Calculated properties

O4 Sb1 Ta1 (space group Cmc21, orthorhombic) by DFT-PBEsol => Voigt–Reuss–Hill shear modulus 37.35 GPa, Young's modulus (Voigt–Reuss–Hill average) 96.65 GPa, polycrystalline Poisson's ratio ν (Hill average) 0.294, longitudinal sound velocity v_l (polycrystalline) 4.156 km s⁻¹, aggregate shear-wave velocity V_S 2.245 km s⁻¹
In1 Se3 (space group P1, triclinic) by HSE06+D3(BJ) => Voigt–Reuss–Hill shear modulus 11.33 GPa, Young's modulus (Voigt–Reuss–Hill average) 29.35 GPa, polycrystalline Poisson's ratio ν (Hill average) 0.295
Ba1 F6 Pt1 (space group R-3m, rhombohedral) by SevenNet-l3i5 (machine-learned potential) => Voigt–Reuss–Hill shear modulus 18.36 GPa, Young's modulus (Voigt–Reuss–Hill average) 48.46 GPa, c11 61.03 GPa, c12 32.17 GPa, c13 30.51 GPa, c33 104.9 GPa
Pd3Cu (space group P63/mmc) by PET-MAD-S 1.6 (machine-learned potential) => Voigt–Reuss–Hill shear modulus 43.70 GPa, Young's modulus (Voigt–Reuss–Hill average) 120.8 GPa, c11 241.5 GPa, c12 149.6 GPa, c13 119.5 GPa, c33 271.6 GPa
Fe1 I4 Li1 (space group I-4, tetragonal) by PET-OMat-S (machine-learned potential) (remark: not the ground state) => Voigt–Reuss–Hill shear modulus 2.24 GPa, Young's modulus (Voigt–Reuss–Hill average) 5.50 GPa, c11 5.18 GPa, c12 0.86 GPa, c13 3.38 GPa, c33 8.31 GPa
B1 Co3 Ti1 (space group Pm-3m, cubic) by MACE-MPA-0 (machine-learned potential) => Voigt–Reuss–Hill shear modulus 96.54 GPa, Young's modulus (Voigt–Reuss–Hill average) 248.6 GPa, c11 417.6 GPa, c12 84.00 GPa, c44 65.83 GPa, polycrystalline Poisson's ratio ν (Hill average) 0.288
Ga1 Ge1 Zn4 (space group Pmmm, orthorhombic) by PET-OMat-S (machine-learned potential) (remark: doubtful: it relaxed to a cell whose proportions differ from the given one's by over 8%) => Voigt–Reuss–Hill shear modulus 11.66 GPa, Young's modulus (Voigt–Reuss–Hill average) 32.83 GPa, polycrystalline Poisson's ratio ν (Hill average) 0.408, longitudinal sound velocity v_l (polycrystalline) 3.388 km s⁻¹, aggregate shear-wave velocity V_S 1.334 km s⁻¹, Debye temperature (elastic) 174.8 K
Au2 Ba1 Ga2 Hf1 (space group P-6m2, hexagonal) by PET-OMat-S (machine-learned potential) => Voigt–Reuss–Hill shear modulus 31.58 GPa, Young's modulus (Voigt–Reuss–Hill average) 82.64 GPa, c11 152.5 GPa, c12 72.90 GPa, c13 29.33 GPa, c33 105.1 GPa
Cu4Zn2Ge2Se5S3 (space group P1) by DFT-PBEsol => Voigt–Reuss–Hill shear modulus 31.52 GPa, Young's modulus (Voigt–Reuss–Hill average) 82.88 GPa, frequency of the highest optical mode at Γ in the computed cell 351.1 cm-1, polycrystalline Poisson's ratio ν (Hill average) 0.315, longitudinal sound velocity v_l (polycrystalline) 4.701 km s⁻¹, aggregate shear-wave velocity V_S 2.446 km s⁻¹
Co1 Mo1 Si1 (space group P-62m, hexagonal) by DFT-PBEsol => Voigt–Reuss–Hill shear modulus 122.3 GPa, Young's modulus (Voigt–Reuss–Hill average) 317.2 GPa, c11 419.7 GPa, c12 154.2 GPa, c13 211.8 GPa, c33 343.6 GPa
Ag5 Pt1 (space group P-6m2, hexagonal) by PET-OMat-S (machine-learned potential) => Voigt–Reuss–Hill shear modulus 35.44 GPa, Young's modulus (Voigt–Reuss–Hill average) 95.79 GPa, c11 170.7 GPa, c12 93.46 GPa, c13 68.61 GPa, c33 167.4 GPa
LiScAgAl (space group F-43m) by HSE12s => Voigt–Reuss–Hill shear modulus 52.09 GPa, Young's modulus (Voigt–Reuss–Hill average) 127.5 GPa, c11 114.0 GPa, c12 58.61 GPa, c44 79.39 GPa, polycrystalline Poisson's ratio ν (Hill average) 0.224
Li3 S2 Sb1 Se2 (space group Fmm2, orthorhombic) by PET-OMat-S+D3(BJ) (machine-learned potential) => Voigt–Reuss–Hill shear modulus 13.54 GPa, Young's modulus (Voigt–Reuss–Hill average) 35.66 GPa, frequency of the highest optical mode at Γ in the computed cell 427.5 cm-1, alloy formation enthalpy from the I-42m parent compounds Li3SbS4 and Li3SbSe4 1.830 meV atom⁻¹, polycrystalline Poisson's ratio ν (Hill average) 0.317, longitudinal sound velocity v_l (polycrystalline) 3.858 km s⁻¹
Cd1 Ga1 Sc1 (space group P-6m2, hexagonal) by PET-OMat-S (machine-learned potential) => Voigt–Reuss–Hill shear modulus 38.84 GPa, Young's modulus (Voigt–Reuss–Hill average) 98.59 GPa, c11 128.8 GPa, c12 54.62 GPa, c13 45.85 GPa, c33 98.22 GPa
Hf3 Se1 Te2 (space group R32, rhombohedral) by optB88-vdW => Voigt–Reuss–Hill shear modulus 60.70 GPa, Young's modulus (Voigt–Reuss–Hill average) 153.2 GPa, c11 153.1 GPa, c12 67.86 GPa, c13 85.66 GPa, c33 192.3 GPa
Ca8AgAu3 (space group P422) by PET-MAD-S 1.6 (machine-learned potential) => Voigt–Reuss–Hill shear modulus 15.21 GPa, Young's modulus (Voigt–Reuss–Hill average) 39.82 GPa, c11 62.87 GPa, c12 27.59 GPa, c13 20.16 GPa, c33 53.35 GPa
As1 Ga1 In5 Sb5 (space group P3m1, trigonal) by DFT-PBEsol => Voigt–Reuss–Hill shear modulus 21.56 GPa, Young's modulus (Voigt–Reuss–Hill average) 55.82 GPa, c11 77.33 GPa, c12 31.13 GPa, c13 26.81 GPa, c33 83.88 GPa
Al1 Ge1 Ta6 (space group Pm-3, cubic) by MACE-MPA-0 (machine-learned potential) => Voigt–Reuss–Hill shear modulus 84.24 GPa, Young's modulus (Voigt–Reuss–Hill average) 219.1 GPa, c11 321.3 GPa, c12 114.2 GPa, c44 73.35 GPa, polycrystalline Poisson's ratio ν (Hill average) 0.301
Fr1 Ga1 Te2 (space group P63/mmc, hexagonal) by PET-MAD-S 1.6 (machine-learned potential) => Voigt–Reuss–Hill shear modulus 8.96 GPa, Young's modulus (Voigt–Reuss–Hill average) 24.56 GPa, c11 38.61 GPa, c12 32.37 GPa, c13 17.94 GPa, c33 72.78 GPa
Pb7 S5 Se2 (space group R-3m, rhombohedral) by DFT-PBEsol => Voigt–Reuss–Hill shear modulus 32.08 GPa, Young's modulus (Voigt–Reuss–Hill average) 81.28 GPa, c11 98.90 GPa, c12 30.22 GPa, c13 45.25 GPa
Si4 Ta1 Ti3 (space group Pmm2, orthorhombic) by PET-OMat-S (machine-learned potential) => Voigt–Reuss–Hill shear modulus 76.81 GPa, Young's modulus (Voigt–Reuss–Hill average) 195.8 GPa, polycrystalline Poisson's ratio ν (Hill average) 0.275, longitudinal sound velocity v_l (polycrystalline) 6.444 km s⁻¹, aggregate shear-wave velocity V_S 3.592 km s⁻¹, Debye temperature (elastic) 480.3 K
Al2 N1 P1 (space group P3m1, trigonal) by PET-OMat-S (machine-learned potential) => Voigt–Reuss–Hill shear modulus 59.82 GPa, Young's modulus (Voigt–Reuss–Hill average) 152.5 GPa, c11 182.7 GPa, c12 61.05 GPa, c13 74.03 GPa, c33 244.8 GPa
Hg7S5Te2 (space group R3m) by Stillinger-Weber (force field) => Voigt–Reuss–Hill shear modulus 18.41 GPa, Young's modulus (Voigt–Reuss–Hill average) 49.94 GPa, c11 81.25 GPa, c12 45.13 GPa, c13 44.17 GPa, c33 92.46 GPa
Al2 Ba1 Se4 (space group I4/m, tetragonal) by DFT-PBEsol => Voigt–Reuss–Hill shear modulus 9.65 GPa, Young's modulus (Voigt–Reuss–Hill average) 25.18 GPa, c11 42.54 GPa, c12 17.04 GPa, c13 2.90 GPa